Q: What does r²SCAN+rVV10 give for silicon nitride imide [P63/m, hexagonal]?
A: The ΔH_f is -1.07 eV atom⁻¹.

Q: What does DFT-r2SCAN give for Sr3BiO5 [Pm, monoclinic]?
A: The ΔH_f is -2.41 eV atom⁻¹.

Task: estimate the DFT-r2SCAN result for CeOsIr [Imma, orthorhombic].
Answer: ΔH_f -0.53 eV atom⁻¹

Task: estimate the DFT-r2SCAN result for TiAu4 [Pnma, orthorhombic].
Answer: ΔH_f -0.30 eV atom⁻¹

Task: estimate the r²SCAN+rVV10 result for LiCuTe [P4/nmm].
Answer: ΔH_f -0.59 eV atom⁻¹

Task: estimate the r²SCAN+U result for Zn3VO5 [P21, monoclinic].
Answer: ΔH_f -1.90 eV atom⁻¹

Task: estimate the DFT-r2SCAN result for Ba3YWAs5 [P-1, triclinic].
Answer: ΔH_f -1.11 eV atom⁻¹

Task: estimate the DFT-r2SCAN result for Sr2MnCrAsO3 [P4/nmm].
Answer: ΔH_f -2.24 eV atom⁻¹

Q: What does DFT-r2SCAN give for Mn5Ga2Al [P4/mmm]?
A: The ΔH_f is -0.20 eV atom⁻¹.

Task: estimate the r²SCAN+rVV10 result for Zn2MnWS6 [P3, trigonal].
Answer: ΔH_f -0.80 eV atom⁻¹

Task: estimate the DFT-r2SCAN result for Sr3Au2O4 [P42/nmc, tetragonal].
Answer: ΔH_f -2.04 eV atom⁻¹

Task: estimate the r²SCAN+U result for Zn3FeO4 [P21, monoclinic].
Answer: ΔH_f -1.62 eV atom⁻¹

Task: estimate the DFT-r2SCAN result for Mg2Cr5C3 [Pm, monoclinic].
Answer: ΔH_f 0.08 eV atom⁻¹

Q: What does DFT-r2SCAN give for FeCoB [Ima2, orthorhombic]?
A: The ΔH_f is -0.23 eV atom⁻¹.

Q: What does DFT-r2SCAN give for TaW2Ge [P4/mmm, tetragonal]?
A: The ΔH_f is -0.07 eV atom⁻¹.

Q: What does r²SCAN+rVV10 give for LaTm4OsTe4 [I4/mmm, tetragonal]?
A: The ΔH_f is -1.16 eV atom⁻¹.

Q: What does r²SCAN+rVV10 give for ZrWSe4 [Pmmn, orthorhombic]?
A: The ΔH_f is -0.90 eV atom⁻¹.

Q: What does DFT-r2SCAN give for Co2PtSb [I-4m2, tetragonal]?
A: The ΔH_f is 0.04 eV atom⁻¹.

Task: estimate the DFT-r2SCAN result for WReC2 [Imm2].
Answer: ΔH_f -0.03 eV atom⁻¹

Task: estimate the DFT-HSE06 result for Cu2ZnMn(AsO4)2 [C2/m, monoclinic].
Answer: ΔH_f -1.25 eV atom⁻¹

Q: What does r²SCAN+rVV10 give for C6Te2F12 [P21/c, monoclinic]?
A: The ΔH_f is -1.32 eV atom⁻¹.

Q: What does r²SCAN+rVV10 give for GaSiAsO5 [P21]?
A: The ΔH_f is -2.19 eV atom⁻¹.

Task: estimate the DFT-r2SCAN result for Sr5V6O18 [Cmmm, orthorhombic] (spin-paired calculation).
Answer: ΔH_f -2.94 eV atom⁻¹

Task: estimate the DFT-r2SCAN result for CaIr5Si3 [Cmcm, orthorhombic].
Answer: ΔH_f -0.63 eV atom⁻¹